Calculated properties

vdW-DF2 run on NbSi2Ti (0 1 0) [Immm, no. 71], 8.9 Å film finished: N(E) within ~0.2 eV of E_F = 0.639 states/eV per atom
DFT (LDA) run on Cu3Ti-type Cu3Sn (1 0 0), 4.3 Å film finished: N(E) within ~0.2 eV of E_F = 0.492 states/eV per atom
r2SCAN+D3(BJ)+SOC run on epsilon-Ag3Sn (1 0 0), 7.3 Å film finished: N(E) within ~0.2 eV of E_F = 0.293 states/eV per atom
LDA (VWN) run on NiTe (nickel(II) telluride) [R-3m, no. 166], 2D form, 2 layers finished: N(E) within ~0.2 eV of E_F = 0.737 states/eV per atom
DFT (PBE) run on In2NSb [R3m], (11-20) surface, 7.8 Å film finished: N(E) within ~0.2 eV of E_F = 0.154 states/eV per atom
PBE+D4 run on Ag2CuSb (0 1 0) [Pmn2_1, no. 31], 10.3 Å film finished: N(E) within ~0.2 eV of E_F = 0.287 states/eV per atom
optB88-vdW run on Ta2VC3, (001) film, about 14 Å thick ({110} on the underlying cubic axes), with Mo for the outermost Ta finished: N(E) within ~0.2 eV of E_F = 0.509 states/eV per atom
DFT (LDA) run on TiSi (titanium monosilicide) [Cmmm, no. 65] finished: N(E) within ~0.2 eV of E_F = 0.567 states/eV per atom